r²SCAN+rVV10 gives tetragonal ThBiSb (space group No. 129) a CIELAB lightness of 76, a color coordinate a* of -6, a CIE b* of -2 and a chroma C* of 6.
r2SCAN meta-GGA gives orthorhombic Ca2Cu3Ga5 (space group No. 72) a CIELAB lightness of 85, a color coordinate a* of -6, a CIE b* of 12 and a chroma C* of 14.
r²SCAN+rVV10 gives HoTe3 (space group Cmcm) a CIELAB lightness of 75, a color coordinate a* of 12, a CIE b* of 25 and a chroma C* of 27.
r2SCAN meta-GGA gives cubic Zr3Pd (space group No. 223) a CIELAB lightness of 86, a color coordinate a* of -3, a CIE b* of 6 and a chroma C* of 6.
r²SCAN+rVV10 predicts that monoclinic La5BiS4 (space group No. 12) has a CIELAB lightness of 54, a color coordinate a* of -7, a CIE b* of -6 and a chroma C* of 9.
r2SCAN meta-GGA predicts that monoclinic NaAgF5 (space group No. 15) has a CIELAB lightness of 68, a color coordinate a* of -1, a CIE b* of 3 and a chroma C* of 3.
r2SCAN meta-GGA predicts that tetragonal YSc2Ga4 (space group No. 139) has a CIELAB lightness of 75, a color coordinate a* of -5, a CIE b* of 1 and a chroma C* of 5.
r2SCAN meta-GGA predicts that hexagonal Ca3AuAl3Sn2 (space group No. 189) has a CIELAB lightness of 81, a color coordinate a* of 0.00, a CIE b* of 3 and a chroma C* of 3.
r2SCAN meta-GGA gives cubic TaVW2 (space group No. 225) a CIELAB lightness of 79, a color coordinate a* of 0.00, a CIE b* of 0.00 and a chroma C* of 0.00.
r2SCAN meta-GGA gives monoclinic Zr2Nb (space group No. 12) a CIELAB lightness of 78, a color coordinate a* of 2, a CIE b* of 1 and a chroma C* of 2.
r2SCAN meta-GGA predicts that hexagonal SmPtSn (space group No. 189) has a CIELAB lightness of 76, a color coordinate a* of 1, a CIE b* of 5 and a chroma C* of 5.
r2SCAN meta-GGA predicts that hexagonal Mo9Se11 (space group No. 176) has a CIELAB lightness of 67, a color coordinate a* of -2, a CIE b* of -1 and a chroma C* of 2.
r2SCAN meta-GGA gives tetragonal AgAu2Bi (space group No. 123) a CIELAB lightness of 84, a color coordinate a* of -1, a CIE b* of 2 and a chroma C* of 2.
r2SCAN meta-GGA predicts that cubic CuMn4S8 (space group No. 216) has a CIELAB lightness of 69, a color coordinate a* of 1, a CIE b* of 1 and a chroma C* of 1.
r2SCAN meta-GGA gives MgPd9Zn2 (space group P4/mmm) a CIELAB lightness of 82, a color coordinate a* of -1, a CIE b* of -1 and a chroma C* of 1.
r2SCAN meta-GGA gives rhombohedral ZrPd4Zn3 (space group No. 166) a CIELAB lightness of 75, a color coordinate a* of -2, a CIE b* of 0.00 and a chroma C* of 2.
r2SCAN meta-GGA gives La3Au2Ga9 (space group Immm) a CIELAB lightness of 82, a color coordinate a* of 0.00, a CIE b* of 1 and a chroma C* of 1.
r2SCAN meta-GGA gives orthorhombic Na2CuSe2 (space group No. 36) a CIELAB lightness of 38, a color coordinate a* of 5, a CIE b* of 11 and a chroma C* of 13.
r2SCAN meta-GGA gives tetragonal CaScZn2 (space group No. 123) a CIELAB lightness of 72, a color coordinate a* of -3, a CIE b* of -4 and a chroma C* of 5.
r2SCAN meta-GGA predicts that tetragonal MgPd4Ag4 (space group No. 139) has a CIELAB lightness of 79, a color coordinate a* of 0.00, a CIE b* of 6 and a chroma C* of 6.
r2SCAN meta-GGA gives orthorhombic Sr2AlSi (space group No. 38) a CIELAB lightness of 69, a color coordinate a* of 9, a CIE b* of -2 and a chroma C* of 9.
r2SCAN meta-GGA gives tetragonal Ni4S (space group No. 114) a CIELAB lightness of 76, a color coordinate a* of -1, a CIE b* of 1 and a chroma C* of 1.
r2SCAN meta-GGA predicts that monoclinic TiTa2NbC4 (space group No. 10) has a CIELAB lightness of 67, a color coordinate a* of 8, a CIE b* of 7 and a chroma C* of 10.
r2SCAN meta-GGA predicts that tetragonal Ca2Ir3PdGe4 (space group No. 115) has a CIELAB lightness of 81, a color coordinate a* of 4, a CIE b* of 10 and a chroma C* of 10.